Computed values

Calculations on a surface Ti atom (bonded to 7 Si, and to N of the adsorbate; 0.1 Å above the adsorbate-free surface's top heavy atom) beside reacted Ti(NEtMe)4 (split into C9H24N3Ti (on Si and Ti) and C3H8N (on Ti)) on bare C54-TiSi2(001) (coverage 0.64 per nm²) with RPBE ΔSCF on r2SCAN+rVV10 geometries (remark: its lab check passed, but had no case like this; the thin slab distorts; the surface is metastable, as it has a lower form; other products may be lower) yield a Ti 2p3/2 CLS relative to the substrate component of 0.54 eV.
Calculations on a surface Ti atom (bonded to 5 O, and to N of the adsorbate; 0.6 Å below the adsorbate-free surface's top heavy atom; one of 3 alike) beside the adsorbed product of the step Ta(NMe2)5 → Ta(NMe2)4* + NMe2* on bare anatase TiO2(101) (coverage 0.86 per nm²) with HSE06 ΔSCF on r2SCAN+rVV10 geometries (remark: its lab check passed, but had no case like this; the product may have lower forms; less sure, as electrons probably drifted into a level that the hole pulls down; less sure for a transition metal in a compound) yield a Ti 2p3/2 CLS relative to the substrate component of -0.33 eV.
Calculations on a surface Ti atom (bonded to 5 N, and to Cl of the adsorbate; level with the adsorbate-free surface's top heavy atom; one of 3 alike) beside reacted GaCl3 (split into ClGa (on Ti) and 2 × Cl (on Ti)) on bare TiN(100) (coverage 0.86 per nm²) with RPBE ΔSCF on r2SCAN+rVV10 geometries (remark: its lab check passed, but had no case like this; other products may be lower) yield a Ti 2p3/2 CLS relative to the substrate component of 0.33 eV.